DFT results

With HSE06, we obtain for the (C_{i} + C_{Si}) complex in 4H-SiC (4H polytype, charge +1, spin 1/2, on the quasi-cubic site of Si, about Cs symmetry, nucleus: C with 1 C at 1.47 Å and 3 Si at 1.90 to 2.02 Å, 2.34 Å from the atom with the most spin) a ¹³C Fermi contact term a of 51.4 MHz, a ¹³C anisotropic hyperfine parameter b (A∥ = a + 2b) of 4.02 MHz, a spin density integrated over the atom's Voronoi cell of 0.042 electrons, a s-orbital spin population in the atom's PAW sphere of 0.007 electrons and a site-projected net spin of p character (PAW sphere) of 0.020 electrons.